Relaxed structures from a DFT study of SiH2(NEt2)2 adsorbed on Ge(100)-(2×1), with one Cl on each dimer atom

They can include metastable forms and reference structures, such as a clean host or a free molecule. Learned potentials proposed many of the starting structures, and made any amorphous part.

A slab (C8Cl16Ge112H54N2Si), relaxed in r2SCAN+rVV10 with the first 64 atoms held:
193
Lattice="15.9997 0 0 0 15.9997 0 0 0 35" pbc="T T F"
H 0.803 2 5
H 3.197 2 5
H 4.803 2 5
H 7.197 2 5
H 8.803 2 5
H 11.197 2 5
H 12.803 2 5
H 15.196 2 5
H 0.801 6 5.005
H 3.199 6 5.005
H 4.801 6 5.005
H 7.199 6 5.005
H 8.8 6 5.005
H 11.199 6 5.005
H 12.8 6 5.005
H 15.199 6 5.005
H 0.803 10 5
H 3.197 10 5
H 4.803 10 5
H 7.197 10 5
H 8.803 10 5
H 11.197 10 5
H 12.803 10 5
H 15.196 10 5
H 0.801 14 5.005
H 3.199 14 5.005
H 4.801 14 5.005
H 7.199 14 5.005
H 8.8 14 5.005
H 11.199 14 5.005
H 12.8 14 5.005
H 15.199 14 5.005
Ge 2 2 5.937
Ge 6 2 5.937
Ge 10 2 5.937
Ge 14 2 5.937
Ge 2 6 5.937
Ge 6 6 5.937
Ge 10 6 5.937
Ge 14 6 5.937
Ge 2 10 5.937
Ge 6 10 5.937
Ge 10 10 5.937
Ge 14 10 5.937
Ge 2 14 5.937
Ge 6 14 5.937
Ge 10 14 5.937
Ge 14 14 5.937
Ge 2 0 7.351
Ge 6 0 7.351
Ge 10 0 7.351
Ge 14 0 7.351
Ge 2 4 7.351
Ge 6 4 7.351
Ge 10 4 7.351
Ge 14 4 7.351
Ge 2 8 7.351
Ge 6 8 7.351
Ge 10 8 7.351
Ge 14 8 7.351
Ge 2 12 7.351
Ge 6 12 7.351
Ge 10 12 7.351
Ge 14 12 7.351
Ge 0 0.027 8.761
Ge 3.999 0.029 8.759
Ge 8 0.028 8.759
Ge 12.001 0.028 8.759
Ge 0.001 3.972 8.761
Ge 3.999 3.973 8.759
Ge 8 3.973 8.759
Ge 12.001 3.973 8.759
Ge 0 8.027 8.76
Ge 4 8.027 8.759
Ge 8 8.026 8.759
Ge 12 8.027 8.759
Ge 0 11.973 8.76
Ge 3.999 11.973 8.759
Ge 8 11.973 8.759
Ge 12 11.973 8.759
Ge 0.002 6 10.098
Ge 4 5.999 10.097
Ge 8 5.999 10.097
Ge 12.001 5.999 10.096
Ge -0.001 14 10.099
Ge 3.998 14.001 10.095
Ge 7.999 14.001 10.095
Ge 12.001 14 10.095
Ge 0.001 2 10.248
Ge 3.999 2.001 10.246
Ge 8 2 10.246
Ge 12.001 2.001 10.245
Ge 0 10 10.246
Ge 3.999 10 10.245
Ge 8 9.999 10.244
Ge 12.001 10 10.244
Ge 2.002 6.001 11.476
Ge 6 5.999 11.472
Ge 10.002 6 11.472
Ge 14.001 5.999 11.473
Ge 2 14.001 11.474
Ge 5.997 14.001 11.47
Ge 10.001 14.002 11.469
Ge 13.998 13.998 11.476
Ge 2.001 2.001 11.706
Ge 5.998 2.002 11.703
Ge 10.001 2.002 11.701
Ge 13.999 2 11.704
Ge 2 9.998 11.703
Ge 5.999 9.998 11.699
Ge 10.001 9.999 11.698
Ge 14 10 11.702
Ge 2.002 4.091 13.019
Ge 6.001 4.09 13.018
Ge 9.999 4.09 13.016
Ge 14 4.089 13.019
Ge 2.003 7.911 13.021
Ge 6.001 7.91 13.012
Ge 9.999 7.912 13.012
Ge 14.001 7.911 13.015
Ge 1.999 12.088 13.014
Ge 5.999 12.088 13.008
Ge 10 12.089 13.008
Ge 13.998 12.087 13.02
Ge 2.002 15.911 13.021
Ge 5.997 15.912 13.014
Ge 10.002 15.912 13.013
Ge 13.999 15.909 13.019
Ge 0.001 4.74 14.273
Ge 4.002 4.743 14.275
Ge 8.001 4.747 14.271
Ge 11.998 4.741 14.272
Ge 0.001 7.262 14.273
Ge 4.006 7.265 14.278
Ge 8 7.266 14.27
Ge 11.999 7.261 14.265
Ge 0 12.738 14.272
Ge 4 12.734 14.267
Ge 8 12.746 14.255
Ge 11.994 12.736 14.273
Ge 0 15.259 14.273
Ge 4.003 15.254 14.275
Ge 8 15.263 14.262
Ge 11.998 15.258 14.275
Cl -0.001 4.002 16.294
Cl 4.004 3.998 16.293
Cl 8.009 4.028 16.299
Cl 11.993 4.019 16.298
Cl -0.001 8 16.293
Cl 4.028 8.007 16.296
Cl 7.997 7.982 16.293
Cl 11.997 7.999 16.289
Cl 3.998 11.984 16.283
Cl 7.989 12.022 16.28
Cl 11.962 11.989 16.293
Cl 15.996 12 16.293
Cl 0 15.995 16.295
Cl 4.015 15.974 16.303
Cl 8.002 15.985 16.289
Cl 11.994 15.995 16.295
H 6.401 9.969 18.019
H 9.28 10.211 17.951
H 10.243 8.821 18.387
H 5.954 12.182 18.412
H 9.662 6.659 18.655
C 9.619 9.618 18.806
H 6.429 14.536 18.816
H 7.948 6.324 18.903
H 7.957 13.647 18.89
H 11.354 10.849 19.209
C 8.884 6.556 19.414
Si 6.923 9.784 19.4
C 6.212 12.482 19.43
C 6.992 13.79 19.381
N 8.456 9.019 19.454
C 10.456 10.502 19.725
H 5.258 12.653 19.949
N 6.956 11.382 20.031
H 9.882 11.374 20.041
H 9.149 5.709 20.051
C 8.737 7.826 20.245
H 6.049 8.837 20.154
H 7.171 14.197 20.377
H 10.775 9.96 20.617
H 9.651 7.988 20.832
H 7.928 7.69 20.967
C 7.399 11.58 21.407
H 8.097 12.425 21.459
H 7.981 10.698 21.695
H 5.716 12.712 22.198
H 5.56 10.961 22.372
C 6.267 11.793 22.405
H 6.663 11.868 23.42

A slab (C8Cl16Ge112H54N2Si), relaxed in r2SCAN+rVV10 with the first 64 atoms held:
193
Lattice="15.9997 0 0 0 15.9997 0 0 0 35" pbc="T T F"
H 0.803 2 5
H 3.197 2 5
H 4.803 2 5
H 7.197 2 5
H 8.803 2 5
H 11.197 2 5
H 12.803 2 5
H 15.196 2 5
H 0.801 6 5.005
H 3.199 6 5.005
H 4.801 6 5.005
H 7.199 6 5.005
H 8.8 6 5.005
H 11.199 6 5.005
H 12.8 6 5.005
H 15.199 6 5.005
H 0.803 10 5
H 3.197 10 5
H 4.803 10 5
H 7.197 10 5
H 8.803 10 5
H 11.197 10 5
H 12.803 10 5
H 15.196 10 5
H 0.801 14 5.005
H 3.199 14 5.005
H 4.801 14 5.005
H 7.199 14 5.005
H 8.8 14 5.005
H 11.199 14 5.005
H 12.8 14 5.005
H 15.199 14 5.005
Ge 2 2 5.937
Ge 6 2 5.937
Ge 10 2 5.937
Ge 14 2 5.937
Ge 2 6 5.937
Ge 6 6 5.937
Ge 10 6 5.937
Ge 14 6 5.937
Ge 2 10 5.937
Ge 6 10 5.937
Ge 10 10 5.937
Ge 14 10 5.937
Ge 2 14 5.937
Ge 6 14 5.937
Ge 10 14 5.937
Ge 14 14 5.937
Ge 2 0 7.351
Ge 6 0 7.351
Ge 10 0 7.351
Ge 14 0 7.351
Ge 2 4 7.351
Ge 6 4 7.351
Ge 10 4 7.351
Ge 14 4 7.351
Ge 2 8 7.351
Ge 6 8 7.351
Ge 10 8 7.351
Ge 14 8 7.351
Ge 2 12 7.351
Ge 6 12 7.351
Ge 10 12 7.351
Ge 14 12 7.351
Ge 0 0.027 8.759
Ge 4 0.027 8.76
Ge 8 0.027 8.759
Ge 12 0.027 8.759
Ge 0 3.973 8.759
Ge 4 3.973 8.759
Ge 8 3.972 8.759
Ge 12 3.973 8.759
Ge 0 8.028 8.759
Ge 4 8.028 8.759
Ge 8 8.028 8.759
Ge 12 8.027 8.76
Ge -0.001 11.972 8.759
Ge 4 11.973 8.759
Ge 8 11.973 8.76
Ge 12.001 11.972 8.759
Ge 0.001 6.001 10.095
Ge 4.001 6 10.096
Ge 8 6 10.095
Ge 12 5.999 10.097
Ge 4.001 14 10.098
Ge 7.998 14 10.098
Ge 12 13.998 10.095
Ge 15.997 13.999 10.095
Ge -0.001 2 10.244
Ge 4.001 2 10.245
Ge 8 2 10.245
Ge 12 2 10.245
Ge 0 10 10.246
Ge 4 10 10.246
Ge 8 10.001 10.246
Ge 12 10 10.246
Ge 2 6.001 11.471
Ge 6.001 6 11.472
Ge 9.999 5.999 11.473
Ge 14.002 6 11.472
Ge 1.998 13.998 11.469
Ge 6 14.002 11.476
Ge 10 13.997 11.47
Ge 13.998 14.001 11.474
Ge 2 2 11.698
Ge 6 1.998 11.703
Ge 10 1.999 11.7
Ge 14 1.999 11.701
Ge 2 10.001 11.703
Ge 6 10.002 11.703
Ge 10 10.001 11.702
Ge 14 10.001 11.703
Ge 2.001 4.089 13.012
Ge 6.002 4.089 13.014
Ge 10 4.088 13.015
Ge 14.003 4.088 13.014
Ge 2 7.911 13.015
Ge 6 7.912 13.015
Ge 10 7.911 13.014
Ge 14.001 7.911 13.016
Ge 2 12.09 13.016
Ge 6.001 12.09 13.019
Ge 9.998 12.089 13.018
Ge 13.999 12.091 13.018
Ge 1.997 15.91 13.007
Ge 6.003 15.912 13.021
Ge 9.996 15.909 13.008
Ge 13.998 15.911 13.018
Ge 0.004 4.737 14.272
Ge 4.001 4.739 14.267
Ge 8 4.74 14.271
Ge 12.002 4.739 14.265
Ge 0.001 7.259 14.272
Ge 4.001 7.259 14.27
Ge 8 7.261 14.27
Ge 12 7.26 14.269
Ge 0 12.742 14.272
Ge 3.999 12.743 14.27
Ge 8 12.748 14.273
Ge 11.998 12.742 14.271
Ge 0.001 15.263 14.271
Ge 3.994 15.264 14.264
Ge 8.005 15.268 14.279
Ge 11.994 15.263 14.27
Cl 0.001 0.007 16.29
Cl 3.961 0.003 16.281
Cl 8.035 0.016 16.297
Cl 11.98 0.002 16.292
Cl 0.016 3.998 16.293
Cl 3.997 3.996 16.285
Cl 7.99 4.003 16.294
Cl 12.003 3.996 16.285
Cl 0.002 7.997 16.293
Cl 4 7.992 16.293
Cl 8.001 7.999 16.292
Cl 12 7.994 16.292
Cl 0 12.004 16.293
Cl 3.998 12.012 16.293
Cl 8.001 12.017 16.298
Cl 11.998 12.008 16.294
H 9.876 2.015 17.709
H 6.058 1.954 17.788
H 3.057 2.185 18.64
C 10.051 2.185 18.773
H 5.82 15.722 18.833
H 10.542 3.153 18.89
Si 6.27 1.131 19.007
H 9.472 15.552 19.032
H 10.743 1.419 19.13
H 4.999 3.678 19.067
H 8.127 3.024 19.238
N 7.947 0.964 19.351
H 2.516 3.71 19.358
H 7.894 14.898 19.406
C 8.741 2.171 19.548
C 3.094 2.801 19.542
C 8.591 15.697 19.67
C 4.54 3.134 19.897
N 5.353 1.962 20.191
H 2.604 2.247 20.345
H 8.95 2.333 20.616
H 4.563 3.815 20.757
C 8.997 15.559 21.133
H 9.442 14.579 21.312
H 9.733 0.313 21.421
H 5.539 0.374 21.526
C 5.24 1.429 21.541
H 8.129 15.667 21.788
H 4.19 1.437 21.859
H 7.15 2.108 22.288
C 6.096 2.177 22.558
H 5.827 3.234 22.599
H 5.966 1.76 23.56

A slab (C8Cl16Ge112H54N2Si), relaxed in r2SCAN+rVV10 with the first 64 atoms held:
193
Lattice="15.9997 0 0 0 15.9997 0 0 0 35" pbc="T T F"
H 0.803 2 5
H 3.197 2 5
H 4.803 2 5
H 7.197 2 5
H 8.803 2 5
H 11.197 2 5
H 12.803 2 5
H 15.196 2 5
H 0.801 6 5.005
H 3.199 6 5.005
H 4.801 6 5.005
H 7.199 6 5.005
H 8.8 6 5.005
H 11.199 6 5.005
H 12.8 6 5.005
H 15.199 6 5.005
H 0.803 10 5
H 3.197 10 5
H 4.803 10 5
H 7.197 10 5
H 8.803 10 5
H 11.197 10 5
H 12.803 10 5
H 15.196 10 5
H 0.801 14 5.005
H 3.199 14 5.005
H 4.801 14 5.005
H 7.199 14 5.005
H 8.8 14 5.005
H 11.199 14 5.005
H 12.8 14 5.005
H 15.199 14 5.005
Ge 2 2 5.937
Ge 6 2 5.937
Ge 10 2 5.937
Ge 14 2 5.937
Ge 2 6 5.937
Ge 6 6 5.937
Ge 10 6 5.937
Ge 14 6 5.937
Ge 2 10 5.937
Ge 6 10 5.937
Ge 10 10 5.937
Ge 14 10 5.937
Ge 2 14 5.937
Ge 6 14 5.937
Ge 10 14 5.937
Ge 14 14 5.937
Ge 2 0 7.351
Ge 6 0 7.351
Ge 10 0 7.351
Ge 14 0 7.351
Ge 2 4 7.351
Ge 6 4 7.351
Ge 10 4 7.351
Ge 14 4 7.351
Ge 2 8 7.351
Ge 6 8 7.351
Ge 10 8 7.351
Ge 14 8 7.351
Ge 2 12 7.351
Ge 6 12 7.351
Ge 10 12 7.351
Ge 14 12 7.351
Ge 0 0.028 8.759
Ge 4 0.028 8.759
Ge 8.001 0.027 8.759
Ge 11.999 0.028 8.759
Ge 0.001 3.973 8.76
Ge 4 3.974 8.76
Ge 8 3.972 8.76
Ge 11.999 3.974 8.76
Ge 0 8.027 8.759
Ge 4 8.027 8.759
Ge 8 8.027 8.759
Ge 12 8.027 8.759
Ge 0 11.973 8.76
Ge 4 11.972 8.76
Ge 8 11.973 8.76
Ge 12 11.972 8.76
Ge 0.001 6.001 10.098
Ge 3.999 6.001 10.098
Ge 8.001 5.999 10.096
Ge 12 6.001 10.098
Ge 0 14.001 10.096
Ge 4 14.001 10.095
Ge 8 14.001 10.097
Ge 11.999 14.001 10.095
Ge 0.001 2 10.247
Ge 4.002 2 10.245
Ge 8 1.999 10.247
Ge 11.998 2.001 10.245
Ge 0 9.999 10.245
Ge 3.999 9.999 10.246
Ge 8.001 9.999 10.245
Ge 12 9.999 10.246
Ge 2 6.003 11.476
Ge 6.001 5.999 11.472
Ge 9.999 6.001 11.475
Ge 14 6.001 11.474
Ge 2.001 14.002 11.471
Ge 6 14.001 11.472
Ge 10 14 11.474
Ge 13.998 14.002 11.47
Ge 2.003 2 11.702
Ge 6 1.998 11.705
Ge 10 2 11.704
Ge 13.998 2.002 11.7
Ge 1.998 9.997 11.703
Ge 6.001 9.998 11.699
Ge 10 9.999 11.703
Ge 14.001 9.999 11.702
Ge 2.001 4.088 13.014
Ge 6.001 4.089 13.015
Ge 9.999 4.091 13.018
Ge 13.999 4.089 13.015
Ge 2 7.911 13.026
Ge 6 7.91 13.014
Ge 9.999 7.911 13.019
Ge 14.002 7.911 13.019
Ge 2 12.089 13.009
Ge 6 12.088 13.008
Ge 10.001 12.088 13.017
Ge 13.999 12.09 13.012
Ge 2.006 15.911 13.017
Ge 5.997 15.908 13.021
Ge 10 15.91 13.018
Ge 13.997 15.913 13.014
Ge 0.001 4.735 14.27
Ge 4 4.739 14.269
Ge 7.999 4.742 14.274
Ge 12 4.741 14.273
Ge -0.001 7.255 14.278
Ge 4.004 7.259 14.276
Ge 7.997 7.265 14.274
Ge 12.001 7.263 14.273
Ge 0 12.75 14.258
Ge 3.999 12.723 14.267
Ge 7.998 12.735 14.268
Ge 12.002 12.738 14.272
Ge 4 15.245 14.278
Ge 0.001 15.266 14.263
Ge 7.999 15.256 14.272
Ge 12.001 15.26 14.273
Cl 0 3.992 16.289
Cl 4 3.994 16.287
Cl 7.998 4.002 16.294
Cl 12.001 4.002 16.293
Cl 4.014 7.969 16.305
Cl 7.986 8.014 16.292
Cl 12.002 8.003 16.294
Cl 15.993 7.973 16.306
Cl 3.998 11.933 16.265
Cl 7.992 11.991 16.287
Cl 12.011 11.997 16.294
Cl 15.993 12.043 16.289
Cl 0 15.988 16.29
Cl 3.996 15.964 16.308
Cl 7.998 15.988 16.296
Cl 12.003 15.996 16.294
H 1.802 10.062 17.657
H 5.775 10.022 17.996
H 15.559 10.157 18.389
H 6.075 11.627 18.666
C 5.983 10.569 18.918
H 2.518 12.503 18.92
Si 2.282 9.767 19.031
H 2.893 8.409 19.112
H 4.218 12.776 19.224
H 6.947 10.234 19.309
H 14.202 11.987 19.39
H 15.915 12.43 19.355
C 15.561 10.298 19.473
N 3.567 10.8 19.505
C 3.338 12.239 19.598
C 15.188 11.742 19.793
H 14.79 9.622 19.864
C 4.876 10.333 19.94
N 0.866 9.909 19.987
H 4.805 9.263 20.152
H 5.144 10.818 20.888
H 15.163 11.922 20.869
C 2.997 12.716 21.006
H 2.871 13.8 21.025
H 0.968 7.426 21.197
H 2.07 12.254 21.348
H 15.344 8.08 21.423
C 0.92 9.578 21.405
C 0.387 8.185 21.724
H 1.962 9.655 21.736
H 3.788 12.46 21.714
H 0.369 10.33 21.985
H 0.446 7.983 22.796

A slab (C8Cl16Ge112H54N2Si), relaxed in r2SCAN+rVV10 with the first 64 atoms held:
193
Lattice="15.9997 0 0 0 15.9997 0 0 0 35" pbc="T T F"
H 0.803 2 5
H 3.197 2 5
H 4.803 2 5
H 7.197 2 5
H 8.803 2 5
H 11.197 2 5
H 12.803 2 5
H 15.196 2 5
H 0.801 6 5.005
H 3.199 6 5.005
H 4.801 6 5.005
H 7.199 6 5.005
H 8.8 6 5.005
H 11.199 6 5.005
H 12.8 6 5.005
H 15.199 6 5.005
H 0.803 10 5
H 3.197 10 5
H 4.803 10 5
H 7.197 10 5
H 8.803 10 5
H 11.197 10 5
H 12.803 10 5
H 15.196 10 5
H 0.801 14 5.005
H 3.199 14 5.005
H 4.801 14 5.005
H 7.199 14 5.005
H 8.8 14 5.005
H 11.199 14 5.005
H 12.8 14 5.005
H 15.199 14 5.005
Ge 2 2 5.937
Ge 6 2 5.937
Ge 10 2 5.937
Ge 14 2 5.937
Ge 2 6 5.937
Ge 6 6 5.937
Ge 10 6 5.937
Ge 14 6 5.937
Ge 2 10 5.937
Ge 6 10 5.937
Ge 10 10 5.937
Ge 14 10 5.937
Ge 2 14 5.937
Ge 6 14 5.937
Ge 10 14 5.937
Ge 14 14 5.937
Ge 2 0 7.351
Ge 6 0 7.351
Ge 10 0 7.351
Ge 14 0 7.351
Ge 2 4 7.351
Ge 6 4 7.351
Ge 10 4 7.351
Ge 14 4 7.351
Ge 2 8 7.351
Ge 6 8 7.351
Ge 10 8 7.351
Ge 14 8 7.351
Ge 2 12 7.351
Ge 6 12 7.351
Ge 10 12 7.351
Ge 14 12 7.351
Ge 0 0.029 8.759
Ge 4.001 0.029 8.759
Ge 8 0.027 8.76
Ge 11.999 0.029 8.758
Ge 0 3.974 8.759
Ge 4 3.973 8.759
Ge 8 3.973 8.759
Ge 12 3.974 8.759
Ge 0 8.027 8.76
Ge 4 8.027 8.76
Ge 8 8.028 8.76
Ge 12 8.027 8.759
Ge 0 11.972 8.759
Ge 4.001 11.971 8.758
Ge 8 11.972 8.76
Ge 11.999 11.971 8.758
Ge 0 6 10.097
Ge 3.999 6 10.098
Ge 8 6 10.098
Ge 12 6 10.097
Ge 0.001 14 10.093
Ge 4.003 14 10.092
Ge 8 13.999 10.098
Ge 11.997 13.999 10.091
Ge 0.001 2.002 10.245
Ge 4 2.001 10.246
Ge 7.999 2.001 10.246
Ge 12 2.002 10.245
Ge 0 10 10.246
Ge 4 9.999 10.246
Ge 8.001 10.001 10.248
Ge 12 9.999 10.246
Ge 1.999 5.999 11.475
Ge 5.999 6.001 11.474
Ge 10 6 11.473
Ge 14.001 6.001 11.474
Ge 2.004 13.999 11.464
Ge 6 14.001 11.473
Ge 10.001 13.997 11.473
Ge 13.996 14.001 11.462
Ge 2.001 2 11.702
Ge 5.999 2 11.704
Ge 9.999 2.002 11.7
Ge 14 2.003 11.699
Ge 2 9.999 11.702
Ge 6 10 11.703
Ge 10.002 10.002 11.705
Ge 13.999 10 11.702
Ge 1.999 4.088 13.02
Ge 5.999 4.09 13.017
Ge 10 4.089 13.018
Ge 14.001 4.09 13.017
Ge 1.998 7.91 13.018
Ge 5.999 7.912 13.018
Ge 10 7.911 13.016
Ge 14.001 7.911 13.018
Ge 2.002 12.091 13.008
Ge 6 12.09 13.016
Ge 10.004 12.09 13.024
Ge 13.999 12.094 13.006
Ge 2.003 15.907 13.007
Ge 5.998 15.911 13.019
Ge 9.999 15.911 13.01
Ge 14.003 15.91 13.003
Ge -0.001 4.736 14.279
Ge 3.999 4.74 14.275
Ge 8 4.74 14.272
Ge 12.001 4.739 14.274
Ge -0.001 7.259 14.278
Ge 3.998 7.262 14.274
Ge 8 7.261 14.272
Ge 12 7.261 14.273
Ge 0 12.74 14.256
Ge 3.999 12.74 14.27
Ge 8 12.741 14.273
Ge 12.008 12.749 14.274
Ge 0.002 15.265 14.26
Ge 3.997 15.261 14.275
Ge 8.001 15.262 14.271
Ge 12.002 15.27 14.26
Cl 15.993 11.924 16.247
Cl 8.003 0.002 16.29
Cl 11.986 0.027 16.276
Cl 15.995 0.048 16.257
Cl 3.997 4.002 16.295
Cl 8.001 4.002 16.292
Cl 12.007 4 16.294
Cl 15.989 3.989 16.297
Cl 0.002 8.004 16.297
Cl 3.991 8.006 16.294
Cl 7.999 8.001 16.292
Cl 12.002 8.008 16.29
Cl 4.002 11.993 16.287
Cl 8.004 12.005 16.294
Cl 12.037 12.041 16.308
Cl 3.988 15.996 16.295
H 14.755 13.805 18.067
H 1.646 14.109 18.085
H 1.994 11.882 18.389
H 13.848 15.269 18.364
H 14.526 1.416 18.538
H 1.417 9.532 18.685
H 0.255 1.66 18.812
H 15.924 10.479 18.815
C 14.41 14.472 18.864
C 15.292 1.522 19.309
C 0.889 10.275 19.287
H 12.597 13.358 19.256
C 1.721 11.547 19.392
Si 1.097 14.264 19.46
N 15.574 15.047 19.53
C 13.485 13.697 19.796
H 15.067 2.428 19.878
H 2.667 11.314 19.903
N 1.024 12.649 20.041
C 15.337 0.303 20.227
H 13.998 12.823 20.201
H 0.697 9.829 20.265
H 1.977 15.171 20.256
H 13.151 14.315 20.631
H 14.397 0.234 20.788
H 0.129 0.444 20.968
H 15.849 11.598 21.437
C 0.581 12.415 21.411
H 0.039 13.308 21.738
H 2.22 11.184 22.148
C 1.711 12.118 22.391
H 2.451 12.92 22.381
H 1.319 12.024 23.406

The free adsorbate (C8H22N2Si), relaxed in r2SCAN+rVV10:
33
C8H22N2Si
Si -0.522 -0.477 -1.157
H -0.987 -1.876 -1.369
H -0.642 0.311 -2.418
C -0.773 0.748 2.313
C -1.608 -0.06 1.325
N -1.485 0.406 -0.051
C -2.309 1.549 -0.41
C -3.766 1.196 -0.688
H 0.286 0.66 2.07
H -1.042 1.805 2.284
H -0.925 0.392 3.334
H -1.296 -1.109 1.368
H -2.662 -0.047 1.629
H -2.258 2.299 0.39
H -1.878 2.02 -1.298
H -4.229 0.708 0.171
H -3.836 0.516 -1.539
H -4.348 2.092 -0.915
C 2.266 -2.246 0.921
C 1.764 -1.953 -0.489
N 1.091 -0.67 -0.612
C 1.905 0.519 -0.393
C 2.997 0.725 -1.438
H 1.445 -2.194 1.639
H 3.035 -1.538 1.235
H 2.703 -3.245 0.968
H 2.604 -2.024 -1.194
H 1.054 -2.727 -0.785
H 1.234 1.384 -0.392
H 2.356 0.495 0.607
H 3.732 -0.081 -1.417
H 2.566 0.765 -2.44
H 3.529 1.66 -1.253
